Computed values

Calculations on an O atom (neighbours Zn at 2.03 Å (which has 4 O), In at 2.14 Å (5 O), In at 2.25 Å (6 O), In at 2.29 Å (6 O); 2.67 Å from the defect) at an O vacancy (charge 0; the missing O was bonded to 3 In and 1 Zn; nearest metals In at 1.7 Å, In at 2.2 Å, Zn at 2.3 Å, In at 2.7 Å and Zn at 3.4 Å) in indium zinc oxide (amorphous, 2 In per 1 Zn) with r²SCAN with a full core hole (remark: such values missed their lab check; a learned potential made the glass; it may ionize in a larger cell) yield a shift of the onset of the O K-edge absorption (relative to the same atom without the defect) of 0.02 eV and a shift of the centroid of the O K-edge absorption (relative to the same atom without the defect) of -0.30 eV.
With HSE06 on r²SCAN geometries, we obtain for an H atom (neighbours Ga at 1.57 Å (which has 3 O), Ga at 2.02 Å (4 O); nearest O at 2.36 and 2.63 Å) at an O vacancy holding one H (charge +1; as H on metal; the missing O was bonded to 1 In and 2 Ga; nearest metals Ga at 1.7 Å, Ga at 2.1 Å, In at 2.5 Å, Ga at 3.0 Å and Zn at 3.6 Å) in amorphous In-Ga-Zn oxide (In:Ga:Zn = 3:2:1) (remark: such values missed their lab check, which had only other elements; a learned potential made the glass) a quadrupole coupling C_Q of ²H of 0.089 MHz and a field-gradient asymmetry η of 0.11.
Calculations on the reaction Al(Me-amd)(C2H5)* → Al(Me-amd)* + C2H5* on Al/Cu-terminated θ-CuAl2(101) (Me-amd: N,N'-dimethylacetamidinate) with harmonic transition-state theory on r²SCAN+rVV10//rev-vdW-DF2 (remark: the same calculation in rev-vdW-DF2 missed its lab check on barriers) yield a log10 of the forward rate constant in s⁻¹ (200 °C) of 6.6, a log10 of the forward rate constant in s⁻¹ (300 °C) of 7.8, a log10 of the forward rate constant in s⁻¹ (400 °C) of 8.6 and a log10 of the backward rate constant in s⁻¹ (300 °C, per site at unit coverages) of 8.3.
With LC-ωPBE-D3(BJ)/SMD//B3LYP-D4 with no outer waters, we obtain for the aqueous half-reaction [VF5(OH)]⁻ + H⁺ + e⁻ ⇌ [VF5(H2O)]⁻ (remark: the same calculation in ωB97M-V/SMD missed its lab check; the method's mean absolute error on like measurements is 0.44 V) a standard reduction potential vs SHE of 2.12 V.
Calculations on interstitial Nb (Nb_{i}) diffusion in AlTiN2 (No. 141) (ordered phase of the alloy) with r2SCAN meta-GGA (remark: not checked against measurements; a lower path may be missing) yield a migration barrier (in all three dimensions) of 3.25 eV and a solution energy at the highest saddle (against bulk Nb) of 12.23 eV.
Calculations on a shorted metal-ferroelectric-metal structure of Pca2_1 ZrO2(001) with Mo-terminated MoN(0001) as top and bottom electrodes (sharp-interface monodomain model, 8 cation planes, MoN (NiAs prototype) strained to the film's in-plane cell, cubic fluorite reference for P) with LDA on r²SCAN+rVV10 geometries (remark: the same calculation in r2SCAN+rVV10 missed its lab check; the electrode is strained by up to 7.6%; includes any change in the interface's bonding) yield a change in the electron barrier on polarization switching (pointing away from the electrode minus toward it) of -0.88 eV.
With r2SCAN meta-GGA, we obtain for the recoil ejection of Br from the surface of bare p(2×2) buckled-dimer (100) surface of germanium modified by adding 1.6 HBr per square nanometer (PKA: outermost Br with 1 Br–Ge bond to the surface, direction: outward normal, cell: 1.28 nm², temperature: 0 K) (remark: Bader's method divides the host's own bonds unreliably) a mean Bader charge of the Ge bonded to it (before the kick) of 0.35 e.
With HSE06 hybrid DFT, we obtain for the polar Pca2₁ phase of Hf0.5Zr0.5O2 doped with C on 1.56% of anion sites and compensated by vacancies on 1.56% of O sites (zero stress, one Hf16Zr16CO62 special quasirandom structure (SQS)) (remark: not checked against measurements) a lattice constant a of 5.236 Å, a lattice constant b of 5.064 Å and a lattice constant c of 5.091 Å.
Calculations on SiH2I* on Si-terminated Mo3Si(110) precovered with 8.9 Si*/nm² (slab cell with a surface area of 1.35 nm²) with r²SCAN+rVV10//rev-vdW-DF2 (remark: the same calculation in rev-vdW-DF2 missed its lab check on clean surfaces) yield a formation energy (against SiH4(g), HI(g) and H2(g)) of -1.76 eV.
With r2SCAN meta-GGA, we obtain for Ta diffusion via vacancies in tungsten monocarbide (WC) (No. 187) (substitutional on the W site, paired with V_W) (remark: this method missed its lab check) an activation energy of diffusion at a fixed vacancy concentration of 3.68 eV.
With DD-PBE0, we obtain for O interstitial in an amorphous In-Zn mixed oxide (In:Zn = 1:1 by moles of metal) (at a site where it rests at charge 0 as a peroxide ion, with O bonded to Zn at 1.99 Å, Zn at 2.16 Å, In at 2.21 Å, and O bonded to Zn at 2.12 Å, Zn at 2.19 Å, In at 2.30 Å, Fermi level at the conduction band minimum, against ½O2) (remark: a learned potential made the glass; not checked against measurements, and a related check on crystals missed; a single hole may be bound too weakly; one site in one model; includes a lasting rearrangement of the glass) a formation energy (charge -1) of 0.30 eV.
Calculations on gaseous CdBr2 (name: cadmium dibromide) with binary-encounter-Bethe (BEB) theory on Hartree-Fock orbitals with an ωB97M-V threshold (remark: this method missed its lab check) yield a peak total electron-impact ionization cross section of 11.9 Å².
With r2SCAN meta-GGA, we obtain for the defect pair of interstitial hydrogen and off-center fluorine substituting for ruthenium in ruthenium metal (Ru) (No. 194) (supercell: 96 sites, separation: 2.05 Å, shared host neighbors: none, Ru neighbors: 3 for F, 3 for H) a change in the relaxation volume on pairing of -0.2 Å³, a largest displacement of a host atom of 0.07 Å, a Bader charge of F of -0.68 e, a shortest F-Ru distance of 2.13 Å, a displacement of F off the lattice site of 0.78 Å and a Bader charge of H of -0.16 e.
With rev-vdW-DF2, we obtain for the band of the S-H stretch of SH bonded to three Mo (one mode per cell) at the reacting site after the step H2S → SH* + H* (H2S dissociates at a bond to H) on Mo(110), with half a layer of O in threefold hollows (2×1) (1.1 nm² cell) (remark: such values missed their lab check in r2SCAN+rVV10; the product may have lower forms) a harmonic wavenumber of 2380 cm-1.
With rev-vdW-DF2, we obtain for CH3CH2CH adsorbed on Rh(100) a shortest bond from adsorbate C to surface Rh of 2.04 Å, a shortest bond from adsorbate H to surface Rh of 1.91 Å, a longest C-H bond length within the adsorbate of 1.25 Å and a longest C-C bond length within the adsorbate of 1.53 Å.
Calculations on the gas-phase dissociative ionization e⁻ + NEtMe2 → NMe2⁺ (rearranged) + C2H5 + 2 e⁻ (parent molecule: ethyldimethylamine) with CCSD(T)//ωB97X-D3(BJ) yield a thermochemical threshold energy at 0 K of 9.04 eV.
With r2SCAN meta-GGA, we obtain for a recoiling Ga atom in GaP (F-43m) (bonded to 4 P, 144-atom cell at 0 K, kicked along [-1 0.15 0.55], 46° from pointing at a bonded neighbour, on a line that passes 1.1 Å from the P atom 4.4 Å ahead, one trajectory after a recoil of 27.1 eV) (remark: not checked against measurements; may depend on the cell's size, as an interstitial ended nearer an image of its vacancy; run without spin, though a magnetic state lies lower) an energy stored in the relaxed damage of 7.47 eV.
With RPBE//r²SCAN+rVV10, we obtain for the reaction MgCl2(PEt3)* + 2 H* (on O) → Mg vacancy holding 2 H + MgCl2(PEt3)(g) at a top Mg atom (originally bonded to 5 O) on bare MgO(100) (1.41 nm² cell) (remark: not checked against measurements; a state may be metastable) a desorption energy of the etch product of 0.89 eV.
Calculations on CHF3 adsorbed on the clean GaAs(110) surface (non-dissociative adsorption, θ = 0.74 nm⁻²) with ωB97M-V//r²SCAN+rVV10 (remark: the same calculation in r2SCAN+rVV10 missed its lab check) yield an adsorption energy (negative if bound) of -0.32 eV.
With LDA on r²SCAN+rVV10 geometries, we obtain for a shorted capacitor of polar (Pca21) Hf0.5Zr0.5O2 (001) between O-ended RuO2(100) electrodes (8 cation planes thick, ordered alloy, rutile RuO2 strained to fit the film, abrupt single-domain model, polarization counted from cubic fluorite, with 1 O removed for each outermost cation at its top interface) (remark: not checked against measurements; an electrode reconstructed; sensitive to spin) a difference between the polarities in the two interfaces' mean electron barrier (polarized up minus down) of 0.86 eV.
Calculations on the recoil ejection of O from the surface of bare bixbyite Y2O3(111) (kick 25° from the outward normal at a random open azimuth to the O atom, which has 3 O-Y bonds to the surface and is outermost, 1.94 nm² cell at 0 K, one trajectory after a recoil of 12.43 eV) with r²SCAN molecular dynamics yield a force pulling the O back (at 52.48 fs) of 0.60 eV/Å and a force pulling the O back (at 64.73 fs) of 0.42 eV/Å.
Calculations on an O atom (bonded to 2 Ga and 1 Zn; 3.65 Å from the defect) at interstitial H (charge +1; as a hydroxyl; nearest metals Ga at 2.3 Å, Ga at 2.4 Å, Ga at 2.6 Å, Zn at 2.6 Å and Zn at 3.0 Å) in gallium zinc oxide (amorphous, 2 Ga per 1 Zn) with HSE06 on r²SCAN geometries (remark: such values missed their lab check; a learned potential made the glass) yield a quadrupole coupling C_Q of ¹⁷O of 4.75 MHz.
Calculations on one impact of a neutral 50 eV Ar atom on α-cristobalite SiO2(101), 2.4 nm⁻² OSiMe3 + 2.4 nm⁻² OH (incident along the normal, on a line that passes 1.79 Å from H 0.4 Å above the top and 1.19 Å from H 0.1 Å below the top, slab at 0 K, at the moment of the greatest force on the projectile) with r2SCAN meta-GGA (remark: not checked against measurements; one trajectory, not a mean) yield a potential energy (relative to the slab at rest and the projectile far away) of 24.61 eV.
Calculations on an added carbon atom in amorphous Ta50C25N25 (one amorphous cell, energetically most favourable site, Ta 2.07 Å, Ta 2.28 Å, Ta 2.31 Å, Ta 2.35 Å, Ta 2.44 Å nearby, zero-point energy excluded) with PBEsol on rescaled r²SCAN geometries (remark: not checked against measurements; a most stable site has a host atom moved to another place, and a lower one may have been missed; a learned potential made the glass) yield a solution energy at the most stable site (per atom, from diamond) of -0.14 eV.